First-principles data

Zr6Pd16Si7 (space group Fm-3m) by r²SCAN => bulk modulus 180 GPa
CaTi4O6 (space group Cmcm), (130) surface by r²SCAN => surface energy γ 1.07 J/m^2
NaMg5Cr4Si5O20(AsO4) (space group I-4c2) by r²SCAN+U => bulk modulus 147 GPa
HgCd2 (space group P-3m1) by r²SCAN+rVV10 => mass per unit volume 10.71 g/cc, E$_{coh}$ per atom 1.13 eV per atom, DOS at E$_{F}$ 0.319 per eV per atom
LiBaSr2CuSc2O5Te2 (space group I-4m2) by a fit to the RPA's screening (on r²SCAN's bands) => screening parameter μ 1.31 Å⁻¹
hexagonal WC (space group P-6m2), (10-11) surface by r²SCAN => surface energy γ 4.05 J/m^2 [expt.: WC (P-6m2): mean surface energy = 2.8 J/m²]
Ni3GeTe2 (space group P63/mmc) by PBEsol => bulk modulus 57 GPa
InAl$_{3}$Sb$_{4}$ (space group Pmn2$_{1}$) by DD-r²SCANH with spin-orbit coupling => calculated energy gap 1.29 eV
Hf2PbN (space group #194), (0001) surface by r²SCAN (remark: on the Hf side of (0001), next to Hf) => DFT-r2SCAN reaction barrier for H$_{2}$O dissociation from the adsorbed molecular precursor 0.21 eV, energy of the H$_{2}$O dissociation transition state with the r2SCAN functional -0.63 eV, final-state energy for H$_{2}$O dissociation onto adjacent sites (r2SCAN) -4.13 eV
AcTe$_{2}$ (space group P2$_{1}$/c) by r²SCAN+rVV10 => shear modulus G 29 GPa, elastic modulus (E) 73 GPa
Ga2SiO5 (space group Pnma) by r²SCAN => mass per unit volume 4.57 g/cc, formation energy ΔE$_{cp}$ relative to the most competing phases 18 meV/atom, E$_{coh}$ per atom 5.49 eV per atom
PtHg2Bi (space group Cmce) by r²SCAN => calculated energy gap 0.00 eV
MnAuAlO$_{4}$ (space group P2/c) by r²SCAN+U => mass per unit volume 6.64 g/cc
Ag$_{2}$MgSn$_{3}$Se$_{4}$S$_{4}$ (space group C2/m), neutral silver vacancy (VAg) by r²SCAN => total magnetic moment change ΔM upon vacancy formation 1 μ_B
Mg$_{5}$Ni$_{3}$Ta$_{4}$O$_{18}$ (space group P3) by r²SCAN+U (remark: the magnetic order is undecided) => net magnetic moment μ 0.07 μB per atom
YScRh2Te2 (space group P-4m2) by r²SCAN+rVV10 => mean atomic volume 21.5 A^3/atom